DFT results

- elemental silicon, Sn–Te defect pair (SnSi–TeSi), charge +1, spin 1/2, about C3v symmetry, nucleus: Te with 3 Si at 2.62 to 2.63 Å and 1 Sn at 2.83 Å, part of the defect, 2.62 Å from the atom with the most spin: HSE06 (remark: probably depends on the cell's size; the isotropic part lacks core polarization; in a test radical the isotropic part was over 25% off the all-electron value) ¹²⁵Te isotropic hyperfine parameter a -3197 MHz, anisotropic ¹²⁵Te hyperfine constant b (A∥ = a + 2b) -17.1 MHz